First-principles data

crystal; space group; theory; largest atomic moment [μB]; magnetisation [T]; lead of parallel spins over the best other order [meV per magnetic atom]
Mg3Cu2O4Cl2; I4/mmm, no. 139; r2SCAN; 0.49; 0.00; -71
Cu2Ba4Tl2O9; Pmmm, no. 47; r2SCAN; 0.47; 0.00; -42.7